Simulation summary

1. RbKMgGeO4 in I-4, no. 82: LDA formation energy -2.29 eV/atom
2. SrLa2F8 in C2/m, no. 12: vdW-DF-cx formation energy -4.26 eV/atom
3. V2AlZn5 in C222, no. 21: AM05 (remark: doubtful: it includes the strain energy of another functional's geometry) formation energy 0.09 eV/atom
4. MgMoN2 in P6_3mc, no. 186: r2SCAN formation energy -0.72 eV/atom